| Formula | Symmetry | Method | Remark | Result |
|---|---|---|---|---|
| FePt5Ga2 | Cmmm, orthorhombic | r2SCAN meta-GGA | - | elongation of the equilibrium crystal habit 1.01; equilibrium morphology flatness 1.047; weighted surface energy of the Wulff shape 1.69 J m-2; E_form (5 nm NP) -0.307 eV atom⁻¹; sphericity Ψ of the equilibrium particle shape 0.95 |
| Lu5In3 | P6_3/mcm, hexagonal | r²SCAN+rVV10 | - | elongation of the equilibrium crystal habit 1; equilibrium morphology flatness 1.17; area fraction of the dominant facet family in the Wulff shape 24 %; weighted surface energy of the Wulff shape 1.354 J m-2; E_form (5 nm NP) -0.179 eV atom⁻¹; sphericity Ψ of the equilibrium particle shape 0.97 |
| Ge2Se3 | R-3m | r²SCAN+rVV10 | - | elongation of the equilibrium crystal habit 1; equilibrium morphology flatness 2.01; weighted surface energy of the Wulff shape 0.29 J m-2; E_form (5 nm NP) -0.146 eV atom⁻¹; sphericity Ψ of the equilibrium particle shape 0.85 |
| Mg6PdIn3 | P2_1/m, monoclinic | r²SCAN+rVV10 | - | elongation of the equilibrium crystal habit 1.02; equilibrium morphology flatness 1.052; area fraction of the dominant facet family in the Wulff shape 34 %; weighted surface energy of the Wulff shape 0.77 J m-2; E_form (5 nm NP) -0.093 eV atom⁻¹; sphericity Ψ of the equilibrium particle shape 0.93 |
| Cu2O | Pn-3m | r²SCAN+U | with most of the surface rearranged | elongation of the equilibrium crystal habit 1; equilibrium morphology flatness 1; weighted surface energy of the Wulff shape 0.84 J m-2; E_form (5 nm NP) -0.489 eV atom⁻¹; sphericity Ψ of the equilibrium particle shape 0.949 |
| WP4 | C2/c | r2SCAN meta-GGA | - | elongation of the equilibrium crystal habit 1.08; equilibrium morphology flatness 1.016; area fraction of the dominant facet family in the Wulff shape 44 %; weighted surface energy of the Wulff shape 1.10 J m-2; E_form (5 nm NP) -0.139 eV atom⁻¹; sphericity Ψ of the equilibrium particle shape 0.90 |
| ordered ScSe0.75S0.25 | Cmmm, orthorhombic | r2SCAN meta-GGA | - | elongation of the equilibrium crystal habit 1.01; equilibrium morphology flatness 1.007; area fraction of the dominant facet family in the Wulff shape 67 %; weighted surface energy of the Wulff shape 0.54 J m-2; E_form (5 nm NP) -1.792 eV atom⁻¹; sphericity Ψ of the equilibrium particle shape 0.81 |
| TiTaSi | Fddd | r2SCAN meta-GGA | - | elongation of the equilibrium crystal habit 1.01; equilibrium morphology flatness 1.098; area fraction of the dominant facet family in the Wulff shape 23 %; weighted surface energy of the Wulff shape 2.55 J m-2; E_form (5 nm NP) -0.368 eV atom⁻¹; sphericity Ψ of the equilibrium particle shape 0.96 |
| LiPtSb2 | P-3m1, trigonal | r²SCAN+rVV10 | - | elongation of the equilibrium crystal habit 1; equilibrium morphology flatness 1.34; area fraction of the dominant facet family in the Wulff shape 21 %; weighted surface energy of the Wulff shape 0.86 J m-2; E_form (5 nm NP) -0.421 eV atom⁻¹; sphericity Ψ of the equilibrium particle shape 0.95 |
| BeCdGe2P4 | I-4, tetragonal | r²SCAN+rVV10 | - | elongation of the equilibrium crystal habit 1.2; equilibrium morphology flatness 1; weighted surface energy of the Wulff shape 0.99 J m-2; E_form (5 nm NP) -0.053 eV atom⁻¹; sphericity Ψ of the equilibrium particle shape 0.945 |
| MgNbFe4 | F-43m | r2SCAN meta-GGA | - | elongation of the equilibrium crystal habit 1; equilibrium morphology flatness 1; weighted surface energy of the Wulff shape 2.19 J m-2; E_form (5 nm NP) 0.251 eV atom⁻¹; sphericity Ψ of the equilibrium particle shape 0.97 |
| Ba2CuO2Br2 | I4/mmm, tetragonal | r²SCAN+rVV10 | - | elongation of the equilibrium crystal habit 1; area fraction of the dominant facet family in the Wulff shape 50 %; weighted surface energy of the Wulff shape 0.36 J m-2; E_form (5 nm NP) -2.119 eV atom⁻¹; relative area of the {001} form in the equilibrium morphology 50.3 % |
| Sc3Te4 | R-3m | r²SCAN+rVV10 | - | elongation of the equilibrium crystal habit 1; equilibrium morphology flatness 3.45; area fraction of the dominant facet family in the Wulff shape 63 %; weighted surface energy of the Wulff shape 0.31 J m-2; E_form (5 nm NP) -1.258 eV atom⁻¹; sphericity Ψ of the equilibrium particle shape 0.70 |
| Sr2Pt2In | C2/c, monoclinic | r²SCAN+rVV10 | - | elongation of the equilibrium crystal habit 1.03; equilibrium morphology flatness 1.01; area fraction of the dominant facet family in the Wulff shape 16 %; weighted surface energy of the Wulff shape 1.00 J m-2; E_form (5 nm NP) -0.702 eV atom⁻¹; sphericity Ψ of the equilibrium particle shape 0.96 |
| Ca2Pt2Zn | Immm, orthorhombic | r²SCAN+rVV10 | - | elongation of the equilibrium crystal habit 1.09; equilibrium morphology flatness 1.15; area fraction of the dominant facet family in the Wulff shape 42 %; weighted surface energy of the Wulff shape 1.183 J m-2; E_form (5 nm NP) -0.723 eV atom⁻¹; sphericity Ψ of the equilibrium particle shape 0.95 |
| YAl | Cmcm, orthorhombic | r2SCAN meta-GGA | - | elongation of the equilibrium crystal habit 1; equilibrium morphology flatness 1.323; area fraction of the dominant facet family in the Wulff shape 48 %; weighted surface energy of the Wulff shape 1.06 J m-2; E_form (5 nm NP) -0.241 eV atom⁻¹; sphericity Ψ of the equilibrium particle shape 0.89 |
| mu-Nb6Fe7 | - | r2SCAN meta-GGA | - | elongation of the equilibrium crystal habit 1; equilibrium morphology flatness 1.004; area fraction of the dominant facet family in the Wulff shape 29 %; weighted surface energy of the Wulff shape 2.67 J m-2; E_form (5 nm NP) 0.263 eV atom⁻¹; sphericity Ψ of the equilibrium particle shape 0.98 |
| monoclinic Gd2MoO6 | - | r²SCAN+U | - | elongation of the equilibrium crystal habit 1.16; equilibrium morphology flatness 1.05; area fraction of the dominant facet family in the Wulff shape 27 %; weighted surface energy of the Wulff shape 0.95 J m-2; E_form (5 nm NP) -3.019 eV atom⁻¹; sphericity Ψ of the equilibrium particle shape 0.92 |
| ordered Sr0.5Ca0.5O2 | C2/m, monoclinic | r²SCAN+rVV10 | - | elongation of the equilibrium crystal habit 1.09; equilibrium morphology flatness 1.29; area fraction of the dominant facet family in the Wulff shape 35 %; weighted surface energy of the Wulff shape 0.73 J m-2; E_form (5 nm NP) -2.068 eV atom⁻¹; sphericity Ψ of the equilibrium particle shape 0.825 |
| Hf2NbTl | P4/mmm, tetragonal | r2SCAN meta-GGA | - | elongation of the equilibrium crystal habit 1; equilibrium morphology flatness 1.189; area fraction of the dominant facet family in the Wulff shape 28 %; weighted surface energy of the Wulff shape 1.73 J m-2; E_form (5 nm NP) 0.241 eV atom⁻¹; sphericity Ψ of the equilibrium particle shape 0.94 |
| CeAsS | Pnma, orthorhombic | r²SCAN+rVV10 | - | elongation of the equilibrium crystal habit 1.01; equilibrium morphology flatness 1.19; weighted surface energy of the Wulff shape 0.809 J m-2; E_form (5 nm NP) -1.682 eV atom⁻¹ |
| HfFe4Al8 | I4/mmm, tetragonal | r2SCAN meta-GGA | - | elongation of the equilibrium crystal habit 1.061; equilibrium morphology flatness 1; area fraction of the dominant facet family in the Wulff shape 31 %; weighted surface energy of the Wulff shape 1.96 J m-2; E_form (5 nm NP) -0.141 eV atom⁻¹; sphericity Ψ of the equilibrium particle shape 0.96 |
| Sc3SnO | P4/mbm, tetragonal | r²SCAN+rVV10 | - | elongation of the equilibrium crystal habit 1; equilibrium morphology flatness 1.02; area fraction of the dominant facet family in the Wulff shape 45 %; weighted surface energy of the Wulff shape 1.328 J m-2; E_form (5 nm NP) -1.494 eV atom⁻¹; sphericity Ψ of the equilibrium particle shape 0.95 |
| Zr3Bi | I-4, tetragonal | r2SCAN meta-GGA | - | elongation of the equilibrium crystal habit 1; equilibrium morphology flatness 1.02; area fraction of the dominant facet family in the Wulff shape 31 %; weighted surface energy of the Wulff shape 1.33 J m-2; E_form (5 nm NP) -0.073 eV atom⁻¹; sphericity Ψ of the equilibrium particle shape 0.96 |